Simulation summary

With HSE06 on r2SCAN geometries, we obtain for an In atom (bonded to 6 O; 3.95 Å from the defect) at an O vacancy holding one H (charge +1; as H on metal; the missing O was bonded to 2 In and 2 Zn; nearest metals In at 1.9 Å, Zn at 2.0 Å, Zn at 2.4 Å, In at 2.6 Å and Ga at 3.5 Å) in amorphous In-Ga-Zn oxide (In:Ga:Zn = 5:1:3) (remark: such values missed their lab check, which had only other elements; a learned potential made the glass) a C_Q (e²qQ/h) of ¹¹⁵In of 202 MHz.
With r2SCAN, we obtain for an In atom (neighbours O at 2.08, 2.12, 2.18, 2.23 and 2.62 Å; H at 1.84 Å; nearest metal In at 2.96 Å; 1.84 Å from the defect) at an O vacancy holding one H (charge +1; as H on metal; the missing O was bonded to 3 In; nearest metals In at 2.1 Å, In at 2.2 Å, In at 2.9 Å, In at 3.7 Å and In at 3.7 Å) in a-In–Ga–Zn–O with cation ratio In:Ga:Zn = 4:1:1 (remark: such values missed their lab check, which had only other elements; a learned potential made the glass) a C_Q (e²qQ/h) of ¹¹⁵In of -228 MHz and a ηQ of 0.19.
Calculations on an In atom (bonded to 5 O; 3.84 Å from the defect) at an O vacancy holding one H (charge -1; as H on metal; the missing O was bonded to 3 In and 1 Ga; nearest metals Ga at 1.8 Å, In at 2.2 Å, In at 2.4 Å, In at 2.7 Å and Ga at 2.8 Å) in non-crystalline In-Ga oxide of metal composition In:Ga = 1:2 with LAK on r2SCAN geometries (remark: such values missed their lab check, which had only other elements; a learned potential made the glass; metals trap two of the electrons, and in HSE06 such forms are almost never as stable as charge +1; includes a lasting rearrangement of the glass; the sign means little, as η is near 1) yield a C_Q (e²qQ/h) of ¹¹⁵In of 143 MHz.
With r2SCAN, we obtain for an In atom (bonded to 5 O and 1 H; to 5 O without the defect; 2.28 Å from the defect) at interstitial H (charge -1; as H on metal; nearest metals Ga at 1.6 Å, In at 2.3 Å, In at 2.9 Å, In at 3.5 Å and In at 3.6 Å) in non-crystalline In-Ga oxide of metal composition In:Ga = 2:1 (remark: such values missed their lab check, which had only other elements; a learned potential made the glass; usually not the lowest form at this charge; includes a lasting rearrangement of the glass; the sign means little, as η is near 1) a C_Q (e²qQ/h) of ¹¹⁵In of 280 MHz and a ηQ of 0.95.
With r2SCAN, we obtain for an In atom (bonded to 6 O; 3.49 Å from the defect) at an O vacancy holding two H (charge +2; as one H on metal and a hydroxyl; the missing O was bonded to 2 In and 1 Ga; nearest metals Ga at 1.8 Å, In at 2.0 Å, In at 2.3 Å, In at 3.2 Å and In at 3.5 Å) in a-In–Ga–Zn–O with cation ratio In:Ga:Zn = 10:1:1 (remark: such values missed their lab check, which had only other elements; a learned potential made the glass; the sign means little, as η is near 1) a C_Q (e²qQ/h) of ¹¹⁵In of -193 MHz and a ηQ of 0.97.
Calculations on an In atom (bonded to 6 O; 3.49 Å from the defect) at an O vacancy holding two H (charge 0; as two H on metals; the missing O was bonded to 1 In, 2 Ga and 1 Zn; nearest metals Ga at 2.0 Å, Ga at 2.2 Å, In at 2.3 Å, Zn at 2.8 Å and Ga at 3.4 Å) in a-In–Ga–Zn–O with cation ratio In:Ga:Zn = 2:3:1 with LAK on r2SCAN geometries (remark: such values missed their lab check, which had only other elements; a learned potential made the glass) yield a C_Q (e²qQ/h) of ¹¹⁵In of -253 MHz.
Calculations on an In atom (bonded to 6 O; 3.81 Å from the defect) at an O vacancy holding one H (charge +1; as H on metal; the missing O was bonded to 3 In; nearest metals In at 2.1 Å, In at 2.3 Å, In at 2.5 Å, Zn at 3.4 Å and In at 3.5 Å) in a-In–Ga–Zn–O with cation ratio In:Ga:Zn = 5:1:6 with LAK on r2SCAN geometries (remark: such values missed their lab check, which had only other elements; a learned potential made the glass) yield a C_Q (e²qQ/h) of ¹¹⁵In of 215 MHz.
Calculations on an In atom (bonded to 5 O at 2.10 to 2.18 Å) in non-crystalline In-Zn oxide of metal composition In:Zn = 1:2 (sample 4, generated by quenching, no defect introduced) with LAK on r2SCAN geometries (remark: such values missed their lab check, which had only other elements; a learned potential made the glass) yield a C_Q (e²qQ/h) of ¹¹⁵In of 229 MHz.
With HSE06 on r2SCAN geometries, we obtain for an In atom (bonded to 5 O; to 6 O without the defect; 3.83 Å from the defect) at an O vacancy holding one H (charge -1; as H on metal; the missing O was bonded to 1 In and 2 Ga; nearest metals Ga at 1.7 Å, In at 2.0 Å, Ga at 3.0 Å, Ga at 3.5 Å and Ga at 3.5 Å) in non-crystalline In-Ga oxide of metal composition In:Ga = 1:1 (remark: such values missed their lab check, which had only other elements; a learned potential made the glass; it may ionize in a larger cell; metals trap two of the electrons, and in HSE06 such forms are almost never as stable as charge +1; includes a lasting rearrangement of the glass) a C_Q (e²qQ/h) of ¹¹⁵In of 362 MHz.
With HSE06 on r2SCAN geometries, we obtain for an In atom (bonded to 5 O; 3.70 Å from the defect) at an O vacancy holding one H (charge -1; as H on metal; the missing O was bonded to 1 In and 2 Ga; nearest metals In at 1.7 Å, Ga at 1.9 Å, Ga at 1.9 Å, Ga at 3.2 Å and Ga at 3.6 Å) in a-In–Ga–Zn–O with cation ratio In:Ga:Zn = 1:4:1 (remark: such values missed their lab check, which had only other elements; a learned potential made the glass; metals trap two of the electrons, and in HSE06 such forms are almost never as stable as charge +1) a C_Q (e²qQ/h) of ¹¹⁵In of -265 MHz.
Calculations on an In atom (bonded to 6 O; 2.44 Å from the defect) at interstitial H (charge -1; as a hydroxyl; nearest metals In at 2.4 Å, In at 2.5 Å, In at 2.7 Å, In at 2.9 Å and In at 2.9 Å) in amorphous In2O3 with r2SCAN (remark: such values missed their lab check, which had only other elements; a learned potential made the glass; it may ionize in a larger cell; metals trap two of the electrons, and in HSE06 such forms are almost never as stable as charge +1; includes a lasting rearrangement of the glass) yield a C_Q (e²qQ/h) of ¹¹⁵In of 145 MHz and a ηQ of 0.88.
With r2SCAN, we obtain for an In atom (bonded to 6 O; 3.34 Å from the defect) at interstitial H (charge -1; as H on metal; nearest metals Zn at 1.8 Å, In at 2.0 Å, In at 3.3 Å, In at 3.3 Å and In at 3.4 Å) in amorphous In-Zn oxide (In:Zn = 5:1) (remark: such values missed their lab check, which had only other elements; a learned potential made the glass; usually not the lowest form at this charge) a C_Q (e²qQ/h) of ¹¹⁵In of -325 MHz and a ηQ of 0.37.
With r2SCAN, we obtain for an In atom (neighbours O at 2.06, 2.08, 2.10 and 2.10 Å; nearest metal Ga at 3.19 Å; 3.4 Å from the defect) at interstitial H (charge +1; as a hydroxyl; nearest metals Ga at 2.4 Å, Zn at 2.6 Å, Ga at 2.7 Å, Ga at 3.3 Å and In at 3.4 Å) in amorphous In-Ga-Zn oxide (In:Ga:Zn = 1:2:1) (remark: such values missed their lab check, which had only other elements; a learned potential made the glass) a C_Q (e²qQ/h) of ¹¹⁵In of 187 MHz and a ηQ of 0.82.
Calculations on an In atom (bonded to 5 O; 3.71 Å from the defect) at an O vacancy (charge +2; the missing O was bonded to 3 In; nearest metals In at 2.3 Å, In at 2.4 Å, In at 2.5 Å, Zn at 3.2 Å and In at 3.4 Å) in a-In–Ga–Zn–O with cation ratio In:Ga:Zn = 2:1:2 with LAK on r2SCAN geometries (remark: such values missed their lab check, which had only other elements; a learned potential made the glass; includes a lasting rearrangement of the glass) yield a C_Q (e²qQ/h) of ¹¹⁵In of -150 MHz.
With HSE06 on r2SCAN geometries, we obtain for an In atom (bonded to 5 O; 2.88 Å from the defect) at an O vacancy holding two H (charge +2; as one H on metal and a hydroxyl; the missing O was bonded to 4 In; nearest metals In at 1.9 Å, In at 2.0 Å, In at 2.4 Å, In at 2.6 Å and In at 3.3 Å) in non-crystalline In-Zn oxide of metal composition In:Zn = 2:1 (remark: such values missed their lab check, which had only other elements; a learned potential made the glass; includes a lasting rearrangement of the glass; the sign means little, as η is near 1) a C_Q (e²qQ/h) of ¹¹⁵In of 108 MHz.
With LAK on r2SCAN geometries, we obtain for an In atom (bonded to 5 O at 2.06 to 2.34 Å) in a-In–Ga–Zn–O with cation ratio In:Ga:Zn = 1:1:2 (sample 7, generated by quenching, no defect introduced) (remark: such values missed their lab check, which had only other elements; a learned potential made the glass; the sign means little, as η is near 1) a C_Q (e²qQ/h) of ¹¹⁵In of -198 MHz.
Calculations on an In atom (bonded to 5 O at 2.06 to 2.30 Å) in a-In–Ga–Zn–O with cation ratio In:Ga:Zn = 2:1:3 (sample 4, generated by quenching, no defect introduced) with r2SCAN with semicore states (remark: such values missed their lab check, which had only other elements; a learned potential made the glass) yield a C_Q (e²qQ/h) of ¹¹⁵In of -286 MHz.
Calculations on an In atom (bonded to 5 O and 1 H; to 6 O without the defect; 1.96 Å from the defect) at an O vacancy holding one H (charge +1; as H on metal; the missing O was bonded to 1 In, 2 Ga and 1 Zn; nearest metals Ga at 1.8 Å, In at 2.0 Å, Ga at 2.6 Å, Zn at 3.1 Å and Ga at 3.2 Å) in a-In–Ga–Zn–O with cation ratio In:Ga:Zn = 3:2:1 with r2SCAN (remark: such values missed their lab check, which had only other elements; a learned potential made the glass) yield a C_Q (e²qQ/h) of ¹¹⁵In of 194 MHz and a ηQ of 0.83.
Calculations on an In atom (bonded to 6 O; 2.32 Å from the defect) at an O vacancy holding one H (charge +1; as H on metal; the missing O was bonded to 3 In; nearest metals In at 2.0 Å, In at 2.1 Å, In at 2.3 Å, Zn at 2.8 Å and Ga at 3.3 Å) in a-In–Ga–Zn–O with cation ratio In:Ga:Zn = 3:1:1 with LAK on r2SCAN geometries (remark: such values missed their lab check, which had only other elements; a learned potential made the glass; includes a lasting rearrangement of the glass) yield a C_Q (e²qQ/h) of ¹¹⁵In of -205 MHz.
With r2SCAN, we obtain for an In atom (bonded to 6 O; 3.71 Å from the defect) at an O vacancy (charge +2; the missing O was bonded to 2 In and 2 Ga; nearest metals Ga at 2.3 Å, In at 2.3 Å, Ga at 2.4 Å, In at 2.6 Å and Ga at 3.4 Å) in non-crystalline In-Ga oxide of metal composition In:Ga = 3:1 (remark: such values missed their lab check, which had only other elements; a learned potential made the glass; includes a lasting rearrangement of the glass) a C_Q (e²qQ/h) of ¹¹⁵In of -177 MHz and a ηQ of 0.89.
Calculations on an In atom (bonded to 5 O; to 6 O without the defect; 2.70 Å from the defect) at an O vacancy holding one H (charge -1; as H on metal; the missing O was bonded to 3 In and 1 Zn; nearest metals In at 1.6 Å, In at 2.0 Å, Zn at 2.3 Å, In at 2.7 Å and In at 3.6 Å) in non-crystalline In-Zn oxide of metal composition In:Zn = 1:3 with r2SCAN (remark: such values missed their lab check, which had only other elements; a learned potential made the glass; it may ionize in a larger cell; metals trap two of the electrons, and in HSE06 such forms are almost never as stable as charge +1) yield a C_Q (e²qQ/h) of ¹¹⁵In of -245 MHz and a ηQ of 0.66.
Calculations on an In atom (bonded to 6 O; 3.94 Å from the defect) at an O vacancy with one H 2.5 Å away (charge -1; as H on metal; the missing O was bonded to 1 In and 2 Zn; the metals nearest to the vacant site are Zn at 1.2 Å, In at 1.9 Å, Zn at 2.8 Å, Ga at 3.1 Å and Ga at 3.4 Å) in low-density non-crystalline InGaZnO4 (mass density 5.24 g/cm³) with LAK on r2SCAN geometries (remark: such values missed their lab check, which had only other elements; a learned potential made the glass; metals trap two of the electrons, and in HSE06 such forms are almost never as stable as charge +1) yield a C_Q (e²qQ/h) of ¹¹⁵In of -332 MHz.
Calculations on an In atom (bonded to 6 O; 3.70 Å from the defect) at an O vacancy holding one H (charge +1; as H on metal; the missing O was bonded to 1 In and 3 Zn; nearest metals Zn at 1.8 Å, Zn at 1.8 Å, Zn at 2.0 Å, In at 2.4 Å and Ga at 3.6 Å) in a-In–Ga–Zn–O with cation ratio In:Ga:Zn = 1:1:4 with r2SCAN (remark: such values missed their lab check, which had only other elements; a learned potential made the glass) yield a C_Q (e²qQ/h) of ¹¹⁵In of 226 MHz and a ηQ of 0.08.
With r2SCAN, we obtain for an In atom (bonded to 5 O; 3.42 Å from the defect) at interstitial H (charge -1; as a hydroxyl; nearest metals Ga at 2.2 Å, In at 2.6 Å, Ga at 2.8 Å, Ga at 2.8 Å and Ga at 3.1 Å) in amorphous In-Ga oxide (In:Ga = 1:5) (remark: such values missed their lab check, which had only other elements; a learned potential made the glass; metals trap two of the electrons, and in HSE06 such forms are almost never as stable as charge +1; includes a lasting rearrangement of the glass) a C_Q (e²qQ/h) of ¹¹⁵In of -298 MHz and a ηQ of 0.84.
With r2SCAN, we obtain for an In atom (bonded to 6 O; to 5 O without the defect; 2.88 Å from the defect) at an O vacancy (charge +2; the missing O was bonded to 4 Zn; nearest metals Zn at 2.2 Å, Zn at 2.2 Å, Zn at 2.3 Å, Zn at 2.6 Å and In at 2.9 Å) in amorphous In-Zn oxide (In:Zn = 1:5) (remark: such values missed their lab check, which had only other elements; a learned potential made the glass) a C_Q (e²qQ/h) of ¹¹⁵In of -273 MHz and a ηQ of 0.41.